First-principles data

gallium monotelluride, nanosheet, +4% uniaxial strain in its plane, at right angles to a shortest lattice vector
functional: PBEsol+D3
remark: doubtful: it includes the strain energy of another functional's geometry
ΔE vs. the undeformed cell: 10.22 meV atom⁻¹

InGaAl4Sb6 (P3m1)
functional: r2SCAN+D3(BJ)
remark: doubtful: it includes the strain energy of another functional's geometry
formation energy per atom: -0.2 eV atom⁻¹